| Compound | Symmetry | Method | Result |
|---|---|---|---|
| CoV$_{11}$ | Immm | MEAM (force field) | shear modulus (Hill average) 52.43 GPa; Young's modulus (Hill average) 141.7 GPa; Poisson's ratio (Hill average) 0.351; longitudinal speed of sound in a polycrystal 5.994 km/s; transverse speed of sound in a polycrystal 2.872 km/s; elastic Debye temperature 404.0 K |
| Ga$_2$Sc$_3$Na$_3$N$_6$ | P-6 | SevenNet-l3i5 (machine-learned potential) | shear modulus (Hill average) 43.25 GPa; Young's modulus (Hill average) 109.9 GPa; elastic constant C11 111.3 GPa; elastic constant C12 40.21 GPa; elastic constant C13 62.44 GPa; elastic constant C33 215.8 GPa |